crystal  symmetry  functional  result
Ga2LaNi4Sr2  #12  r²SCAN  orbital-resolved DOS at EF for Sr 4d (eV⁻¹ per Sr atom) 0.41; orbital-resolved DOS at EF for La 5d (eV⁻¹ per La atom) 0.58; orbital-resolved DOS at EF for La 4f (eV⁻¹ per La atom) 0.077; orbital-resolved DOS at EF for Ni 3d (eV⁻¹ per Ni atom) 0.47; orbital-resolved DOS at EF for Ga 4s (eV⁻¹ per Ga atom) 0.030; orbital-resolved DOS at EF for Ga 4p (eV⁻¹ per Ga atom) 0.58
SrIr2Zn3  P6/mmm  r²SCAN  interband ε2 at 3 eV 9.5; interband ε2 at 5 eV 7.2
HfPu2S6Tl3  #12  r2SCAN+rVV10  heat of formation -1.44 eV atom⁻¹
Ti3Ni3Pt2  Pmmm  r²SCAN  μ0M 0.19 T; P(EF) 1 %
AuCsMgS2  #67  r2SCAN+rVV10  mean atomic volume 26.5 Å³/atom
Tb5Au2Sb  I4/mcm  r²SCAN  real part of the dielectric constant at a wavelength of 633 nm -3.1; imaginary part of the dielectric constant at a wavelength of 633 nm 13
CaAu2Ga  Pnma  r²SCAN  N(EF) 0.27 per eV per atom
BiCaSr  #129  r2SCAN+rVV10  incompressibility 32 GPa
MoSe2  P-6m2  r2SCAN+rVV10  Mo-site Vzz -6.97 ×10²¹ V/m²; quadrupole asymmetry parameter for molybdenum 0.00; Mo quadrupolar coupling magnitude 3.71 MHz; highest pure quadrupole resonance frequency of molybdenum 1.11 MHz; Se-site Vzz -10.9 ×10²¹ V/m²; quadrupole asymmetry parameter for selenium 0.00
thorium tritelluride  #11  r2SCAN+rVV10  hole eff. mass (25° from a) 0.88 m_e; b-axis hole mass mh,b 1.2 m_e; mh* along [101] 1.8 m_e
BaGa3Rh  #74  r²SCAN  real part of the dielectric constant at a wavelength of 633 nm 6.1; imaginary part of the dielectric constant at a wavelength of 633 nm 28
CuLa2Ni4P3  #115  r²SCAN  interband ε2 at 0.5 eV 62; interband ε2 at 0.75 eV 33; interband ε2 at 1 eV 21; interband ε2 at 1.25 eV 20; interband ε2 at 1.5 eV 20; interband ε2 at 2 eV 15
In2MgSc3  #12  r²SCAN  normalized volume derivative of the magnetic moment, (V/M)(dM/dV) 2.08; inverse volume compressibility 66.3 GPa
MgSc2Zr  #99  r²SCAN  N(EF) 0.53 per eV per atom
BaCl6LiSb  #149  r2SCAN+rVV10 shifted to the HSE06 gap  refractive index in the long-wavelength limit 1.90; electronic contribution to the dielectric constant 3.63; n(589 nm) 1.97; Δn (long-wavelength limit) 0.014; optical birefringence at 589 nm 0.016; V-number 18
CaMg30O32Zn  #123  r²SCAN  VB1–VB2 splitting 0.31 eV